Simulation summary

[r2SCAN with HSE06's shift] amorphous B0.59Al0.21Si0.2O1.6 (remark: a learned potential made the glass): calculated Tauc gap = 7.37 eV, refractive index at 633 nm = 1.480
[a learned potential] amorphous As0.13Sb0.18Te0.566Se0.124: density = 5.664 g/cm³, number density = 30.01 atoms/nm³, mean coordination = 2.751
[r2SCAN+rVV10] amorphous La0.38Al0.3Hf0.17Nb0.15O1.74 (remark: a learned potential made the glass): density = 5.897 g/cm³, Young's modulus = 97.1 GPa, mean coordination of the cations = 6.07, mean bond length = 2.209 Å, formation energy = -3.49 eV/atom
[r2SCAN with HSE06's shift] amorphous silicon yttrium aluminum oxynitride (Y/(Si+Y+Al) = 0.25, Al/(Si+Y+Al) = 0.12, N/(N+O) = 0.23) (remark: a learned potential made the glass): calculated Tauc gap = 5.38 eV, refractive index at 633 nm = 1.783
[r2SCAN+rVV10] amorphous Si0.44Ti0.3Nb0.26O2.13 (remark: a learned potential made the glass): density = 3.197 g/cm³, Young's modulus = 75.5 GPa, mean coordination of the cations = 4.64, mean bond length = 1.794 Å, formation energy = -2.99 eV/atom
[r2SCAN] amorphous Sn0.8Ge0.14Zn0.06O1.94 (remark: a learned potential made the glass): static dielectric constant = 13.4
[r2SCAN] amorphous Y70Al11Zr10Hf9 oxynitride with 12% N (remark: a learned potential made the glass): static dielectric constant = 18.9
[r2SCAN+rVV10] amorphous Y0.59Al0.41O1.5 (remark: a learned potential made the glass): density = 4.447 g/cm³, Young's modulus = 125 GPa, mean coordination of the cations = 5.55, mean bond length = 2.138 Å, formation energy = -3.60 eV/atom